Calculated properties

Na2BiAsSnS6 (space group P3); DFT (LDA); harmonic average of the effective mass of holes over crystal directions: 0.873 m_0
In3GaP4 (space group P-43m), -2% equibiaxial strain in (001); PW91; harmonic average of the effective mass of holes over crystal directions: 0.164 m_0
MgTiO3 (magnesium metatitanate) (space group Cm); DFT-r2SCAN; harmonic average of the effective mass of holes over crystal directions: 1.651 m_0
Sc2Ge2Se5 (space group P-3m1); vdW-DF-cx; harmonic average of the effective mass of holes over crystal directions: 0.587 m_0
PbNb2O6 (space group R3); RPBE; harmonic average of the effective mass of holes over crystal directions: 2.055 m_0
TaSbO5 (space group P1), P1 configuration, 67% heteroatomic pairs; WC (remark: doubtful); harmonic average of the effective mass of holes over crystal directions: 2.259 m_0
CsCl-type TlBr (space group Pm-3m); PW91; harmonic average of the effective mass of holes over crystal directions: 0.315 m_0 [lab value: hole mass 0.7 m_e (cubic, polaron)]
ZrGeO4 (zirconium orthogermanate) (space group R-3m), applied [1-100]–[0001] shear of +3.6%; DFT-r2SCAN (remark: doubtful); harmonic average of the effective mass of holes over crystal directions: 2.485 m_0
GaBN2 (space group P-62m); vdW-DF; harmonic average of the effective mass of holes over crystal directions: 1.204 m_0
wurtzite cadmium(II) sulfide, -1.2% equibiaxial strain in (11-20); rSCAN; harmonic average of the effective mass of holes over crystal directions: 0.404 m_0 [lab value: unstrained CdS (P63mc): hole mass 0.8 m_e (density-of-states)]
W2Mo2S5Se3 (space group Pm), uniaxial strain ∥ [100]: +2.4%; GLLB-SC; harmonic average of the effective mass of holes over crystal directions: 0.767 m_0
In2SeS (space group Pmn21); DFT (LDA); harmonic average of the effective mass of holes over crystal directions: 0.261 m_0